{"formula": "a-Ga-Zn-O (cation ratio Ga:Zn = 2:1)", "case": "Ga atom (bonded to 4 O; 2.99 Å from the defect) at an O vacancy holding one H (charge +1; as H on metal; the missing O was bonded to 2 Ga and 1 Zn; nearest metals Zn at 1.7 Å, Ga at 1.8 Å, Ga at 3.1 Å, Ga at 3.3 Å and Ga at 3.3 Å)", "xc": "DFT-r2SCAN", "remark": "not checked against measurements; a learned potential made the glass; without the cell's charged background, about 0.2 eV higher per unit of positive charge; with the core hole its sign may differ", "Ga 1s XPS binding energy shift (initial-state approximation) referenced to the mean of all Ga sites in the defect-free film [eV]": -0.04, "defect-induced initial-state shift in the Ga 1s binding energy of the same atom [eV]": -0.19}
{"formula": "amorphous form of Ga2O3", "case": "Ga atom (neighbours O at 1.86, 1.93, 1.95 and 2.04 Å; H at 1.64 Å; nearest metal Ga at 3.09 Å; 1.64 Å from the defect) at an O vacancy holding one H (charge -1; as H on metal; the missing O was bonded to 3 Ga; nearest metals Ga at 2.0 Å, Ga at 2.0 Å, Ga at 2.6 Å, Ga at 2.7 Å and Ga at 3.0 Å)", "xc": "DFT-r2SCAN", "remark": "not checked against measurements; a learned potential made the glass; metals trap two of the electrons; without the cell's charged background, about 0.2 eV higher per unit of positive charge; with the core hole its sign may differ", "Ga 1s XPS binding energy shift (initial-state approximation) referenced to the mean of all Ga sites in the defect-free film [eV]": -0.19, "defect-induced initial-state shift in the Ga 1s binding energy of the same atom [eV]": -0.18}
{"formula": "amorphous Ga-Zn oxide (Ga:Zn = 5:1)", "case": "Ga atom (neighbours O at 1.82, 1.85, 1.87 and 1.89 Å; nearest metal Ga at 2.90 Å), defect-free, quenched sample 3", "xc": "DFT-r2SCAN", "remark": "not checked against measurements; a learned potential made the glass", "Ga 1s XPS binding energy shift (initial-state approximation) referenced to the mean of all Ga sites in the defect-free film [eV]": 0.39}
{"formula": "In-Ga-Zn oxide (amorphous, 1:4:1 metal atomic ratio)", "case": "Ga atom (bonded to 4 O; 3.47 Å from the defect) at an O vacancy (charge 0; the missing O was bonded to 3 Ga; nearest metals Ga at 1.4 Å, Ga at 1.7 Å, Ga at 2.4 Å, Ga at 3.5 Å and In at 3.6 Å)", "xc": "DFT-r2SCAN", "remark": "not checked against measurements; a learned potential made the glass; with the core hole its sign may differ", "Ga 1s XPS binding energy shift (initial-state approximation) referenced to the mean of all Ga sites in the defect-free film [eV]": 0.01, "defect-induced initial-state shift in the Ga 1s binding energy of the same atom [eV]": 0.15}
{"formula": "a-In-Ga-O (cation ratio In:Ga = 1:2)", "case": "Ga atom (bonded to 4 O; 3.36 Å from the defect) at interstitial H (charge -1; as H on metal; nearest metals Ga at 1.5 Å, Ga at 2.5 Å, Ga at 3.0 Å, Ga at 3.1 Å and Ga at 3.3 Å)", "xc": "DFT-r2SCAN", "remark": "not checked against measurements; a learned potential made the glass; usually not the lowest form at this charge; without the cell's charged background, about 0.2 eV higher per unit of positive charge; with the core hole its sign may differ", "Ga 1s XPS binding energy shift (initial-state approximation) referenced to the mean of all Ga sites in the defect-free film [eV]": 0.19, "defect-induced initial-state shift in the Ga 1s binding energy of the same atom [eV]": 0.05}
{"formula": "amorphous In-Ga oxide (In:Ga = 1:5)", "case": "Ga atom (bonded to 4 O; 2.91 Å from the defect) at interstitial H (charge -1; as H on metal; nearest metals Ga at 1.5 Å, In at 2.5 Å, Ga at 2.8 Å, Ga at 2.9 Å and Ga at 3.2 Å)", "xc": "DFT-r2SCAN", "remark": "not checked against measurements; a learned potential made the glass; usually not the lowest form at this charge; without the cell's charged background, about 0.2 eV higher per unit of positive charge; with the core hole its sign may differ", "Ga 1s XPS binding energy shift (initial-state approximation) referenced to the mean of all Ga sites in the defect-free film [eV]": -0.17, "defect-induced initial-state shift in the Ga 1s binding energy of the same atom [eV]": 0.05}
{"formula": "In-Ga-Zn oxide (amorphous, 3:2:1 metal atomic ratio)", "case": "Ga atom (bonded to 5 O; 3.35 Å from the defect) at an O vacancy holding two H (charge 0; as two H on metals; the missing O was bonded to 2 In, 1 Ga and 1 Zn; nearest metals Zn at 1.7 Å, Ga at 2.0 Å, In at 2.8 Å, In at 2.8 Å and In at 3.2 Å)", "xc": "DFT-r2SCAN", "remark": "not checked against measurements; a learned potential made the glass; includes a lasting rearrangement of the glass; with the core hole its sign may differ", "Ga 1s XPS binding energy shift (initial-state approximation) referenced to the mean of all Ga sites in the defect-free film [eV]": -0.04, "defect-induced initial-state shift in the Ga 1s binding energy of the same atom [eV]": -0.14}
{"formula": "amorphous In-Ga-Zn oxide (In:Ga:Zn = 2:1:1)", "case": "Ga atom (neighbours O at 1.88, 1.89, 1.99 and 2.23 Å; H at 1.64 Å; nearest metal Zn at 2.93 Å; 1.64 Å from the defect) at an O vacancy with one H 3.7 Å away (charge -1; as H on metal; the missing O was bonded to 1 In, 1 Ga and 1 Zn; the metals nearest to the vacant site are In at 2.2 Å, In at 2.6 Å, Ga at 3.3 Å, Zn at 3.6 Å and Ga at 3.8 Å)", "xc": "DFT-r2SCAN", "remark": "not checked against measurements; a learned potential made the glass; it may ionize in a larger cell; metals trap two of the electrons, and in HSE06 such forms are almost never as stable as charge +1; includes a lasting rearrangement of the glass; without the cell's charged background, about 0.2 eV higher per unit of positive charge; with the core hole its sign may differ", "Ga 1s XPS binding energy shift (initial-state approximation) referenced to the mean of all Ga sites in the defect-free film [eV]": -0.18, "defect-induced initial-state shift in the Ga 1s binding energy of the same atom [eV]": 0.13}